At the AM05 level, the point defect Fe$_\text{Al}^{0}$ in Zr$_6$FeAl$_2$ (P$\bar{6}$2m) (27-atom supercell) shows a density of states N(E) averaged over approximately E$_F$ ± 0.4 eV of 1.146 states/eV per atom.
At the DFT-r2SCAN level, the point defect N$_\text{i}^{0}$ in CaPtP (P2$_1$3) (24-atom supercell) shows a density of states N(E) averaged over approximately E$_F$ ± 0.4 eV of 0.343 states/eV per atom.
According to r2SCAN+rVV10, Ca$_6$Pt$_2$Au (P$\bar{3}$1m) has a density of states N(E) averaged over approximately E$_F$ ± 0.4 eV of 0.494 states/eV per atom.
At the r2SCAN+SOC level, Ti$_5$VC$_2$N$_4$ (Cm) shows a density of states N(E) averaged over approximately E$_F$ ± 0.4 eV of 0.375 states/eV per atom.
At the DFT (LDA) level, the point defect Pb$_\text{Zr}$ in Zr$_3$N$_2$ (R$\bar{3}$c) (16.7% Pb-doped) shows a density of states N(E) averaged over approximately E$_F$ ± 0.4 eV of 0.397 states/eV per atom.
According to MGGAC, RuPdGaAl (Pmmm) has a density of states N(E) averaged over approximately E$_F$ ± 0.4 eV of 0.283 states/eV per atom.
At the SG4 level, ZrAuZn$_2$ (Cmcm) shows a density of states N(E) averaged over approximately E$_F$ ± 0.4 eV of 0.471 states/eV per atom.
According to HSE12, HfSnTaSe6 (R3) has a density of states N(E) averaged over approximately E$_F$ ± 0.4 eV of 0.164 states/eV per atom.
According to r2SCAN+rVV10, Pt substituting for Cu (site 2 of 2) in MgCu2Zn10 (P-1) (1 in 4) has a density of states N(E) averaged over approximately E$_F$ ± 0.4 eV of 0.260 states/eV per atom.
According to DFT (LDA), the point defect V$_\text{Rh}^{0}$ in ZrRhZnIn (F$\bar{4}$3m) (32-atom supercell) has a density of states N(E) averaged over approximately E$_F$ ± 0.4 eV of 0.404 states/eV per atom.
At the DFT (LDA) level, Sn substituting for Si in A15 Mo3Si (Pm-3n) (1 in 8) shows a density of states N(E) averaged over approximately E$_F$ ± 0.4 eV of 0.503 states/eV per atom.
At the HSE06+D3(BJ) level, the point defect Bi$_\text{Se}$ (site 9 of 9) in Ta$_4$MoSSe$_9$ (Cm) (substituted fraction x = 1/27) (remark: doubtful: this method may have relaxed the cell to another structure than the given one) shows a density of states N(E) averaged over approximately E$_F$ ± 0.4 eV of 0.511 states/eV per atom.
According to HSE12s, the point defect V$_\text{Sb}^{0}$ in Ba$_6$RhSb$_2$ (P31m) (27-atom supercell) has a density of states N(E) averaged over approximately E$_F$ ± 0.4 eV of 0.813 states/eV per atom.
According to SG4, LaScSn6 (P4/mmm) has a density of states N(E) averaged over approximately E$_F$ ± 0.4 eV of 0.570 states/eV per atom.
According to DFT-r2SCAN, the point defect V$_\text{Cu}^{0}$ (site 2 of 2) in TiCu$_3$S$_4$ (I$\bar{4}$2m) (32-atom supercell) has a density of states N(E) averaged over approximately E$_F$ ± 0.4 eV of 0.759 states/eV per atom.
According to DFT-r2SCAN, the point defect V$_\text{Gd}^{0}$ in hexagonal Laves phase GdOs$_2$ (36-atom supercell) has a density of states N(E) averaged over approximately E$_F$ ± 0.4 eV of 0.867 states/eV per atom, a spin polarization ratio near the Fermi energy of 2.13 %, a total magnetic moment per cell of 73.74 Bohr magnetons and a maximum local spin moment of 7.150 Bohr magnetons.
According to DFT-HSE06, ZrSb (Cmcm) has a density of states N(E) averaged over approximately E$_F$ ± 0.4 eV of 0.470 states/eV per atom.
According to DFT-r2SCAN, La5ZrZn6Sn6 (P3) (far pair) has a density of states N(E) averaged over approximately E$_F$ ± 0.4 eV of 0.342 states/eV per atom and a pair interaction energy E$_{int}$ (negative values indicate attraction) of -0.649 eV.
According to MVS, the point defect V$_\text{Se}^{0}$ (site 2 of 3) in Ta$_2$Mo$_2$S$_5$Se$_3$ (P3m1) (48-atom supercell) (remark: doubtful: the cells may differ in a second way, such as a distortion that only some of them made, so their differences needn't come from the stated change) has a density of states N(E) averaged over approximately E$_F$ ± 0.4 eV of 0.379 states/eV per atom.
According to DFT-r2SCAN, the point defect Ga$_\text{Cu}$ in CuCr$_2$Te$_4$ (I4$_1$/amd) (substituted fraction x = 1/4) has a density of states N(E) averaged over approximately E$_F$ ± 0.4 eV of 0.234 states/eV per atom, a spin polarization ratio near the Fermi energy of 34.68 %, a total magnetic moment per cell of 23.04 Bohr magnetons and a maximum local spin moment of 3.239 Bohr magnetons.
At the DFT-r2SCAN level, the point defect N$_\text{i}^{0}$ in Ag$_3$In (C2/m) (32-atom supercell) shows a density of states N(E) averaged over approximately E$_F$ ± 0.4 eV of 0.271 states/eV per atom.
At the DFT-HSE06 level, the point defect Pb$_\text{Ag}$ (next to 6 Ag, 2 Ba and 4 Zn) in BaAg$_7$Zn$_5$ (Cm) (substituted fraction x = 1/14) shows a density of states N(E) averaged over approximately E$_F$ ± 0.4 eV of 0.291 states/eV per atom.
At the OFR2 level, Ba$_2$MgAg$_3$Sn$_4$ (C222) shows a density of states N(E) averaged over approximately E$_F$ ± 0.4 eV of 0.426 states/eV per atom.
At the LAK level, a neutral La-on-Mg antisite in Mg2LaSi2 (I4/mmm) (25-atom cell) shows a density of states N(E) averaged over approximately E$_F$ ± 0.4 eV of 0.409 states/eV per atom.
At the DFT-HSE06 level, Sb substituting for Ir in NbIr (P4/mmm) (1 in 16) shows a density of states N(E) averaged over approximately E$_F$ ± 0.4 eV of 0.569 states/eV per atom.
At the AM05 level, a neutral Mn-on-W antisite in MnWO4 (P-1) (36-atom cell) shows a density of states N(E) averaged over approximately E$_F$ ± 0.4 eV of 0.211 states/eV per atom, a spin polarization ratio near the Fermi energy of 10.17 %, a total magnetic moment per cell of 3.076 Bohr magnetons and a maximum local spin moment of 4.426 Bohr magnetons.
According to MGGAC, the point defect Pd$_\text{i}^{0}$ in BaPd$_4$B (Pnma) (24-atom supercell) has a density of states N(E) averaged over approximately E$_F$ ± 0.4 eV of 0.283 states/eV per atom.
At the DFT-r2SCAN level, the point defect Au$_\text{Ga}^{0}$ (site 2 of 2) in Sc$_4$AuGa$_3$ (P4/mmm) (32-atom supercell) shows a density of states N(E) averaged over approximately E$_F$ ± 0.4 eV of 0.584 states/eV per atom.
According to PBEsol+SOC, the point defect Au$_\text{Cu}$ in GdAgCu$_4$ (F$\bar{4}$3m) (substituted fraction x = 1/16) has a density of states N(E) averaged over approximately E$_F$ ± 0.4 eV of 0.510 states/eV per atom, a total magnetic moment per cell of 28.58 Bohr magnetons, a maximum local spin moment of 6.782 Bohr magnetons and a largest absolute orbital contribution to an atom's magnetic moment of 0.039 Bohr magnetons.
At the DFT-PBEsol level, AgCo$_3$IrAl$_3$ (P4mm) shows a density of states N(E) averaged over approximately E$_F$ ± 0.4 eV of 0.899 states/eV per atom, a spin polarization ratio near the Fermi energy of -38.38 % and a maximum local spin moment of 1.623 Bohr magnetons.
At the r2SCAN+SOC level, ZrIrSn (P$\bar{6}$2c) shows a density of states N(E) averaged over approximately E$_F$ ± 0.4 eV of 0.323 states/eV per atom.
According to DFT-PBEsol, ZrNb3CN3 (P3m1) has a density of states N(E) averaged over approximately E$_F$ ± 0.4 eV of 0.374 states/eV per atom.